Calculated properties

Calculations on Ti₄Ga₅Al (P4/m, No. 83) with DFT (r2SCAN) yield a density of electronic states at ε_F of 0.55 per eV per atom.
Calculations on C₁₇H₁₁ClO₂ (P2₁, No. 4) with r²SCAN+rVV10 yield a Cl 3p orbital occupancy per atom of 5.0 and a Cl 3p-band center vs. VBM (occupied states) of -3.71 eV.